Simulation summary

Compound; Symmetry; Method; Lattice thermal conductivity along a at 300 K by the Boltzmann equation in HSE06 [W/(m K)]; Lattice thermal conductivity along b at 300 K by the Boltzmann equation in HSE06 [W/(m K)]; Lattice thermal conductivity along c at 300 K by the Boltzmann equation in HSE06 [W/(m K)]; Free path beyond which half of the heat is carried at 300 K by the Boltzmann equation in HSE06 [nm]; Mean lattice thermal conductivity with one isotope of each element at 300 K by the Boltzmann equation in HSE06 [W/(m K)]; Share of the heat-carrying phonons' scattering that is by four-phonon collisions at 300 K by the Boltzmann equation in HSE06 [%]
Ca3AlN3; P63/m; HSE06; 6.74; 6.74; 9.38; 36.1; 7.70; 4.5
CuGeON; Pmc2_1; HSE06; 32.20; 24.41; 27.87; 93.4; 29.51; 11.9
TiSc2O5; Cmc2_1; HSE06; 9.94; 8.00; 9.61; 50.0; 9.19; 7.0
AlGaZnO4; Imma; HSE06; 23.67; 24.40; 23.00; 129.5; 24.15; 2.6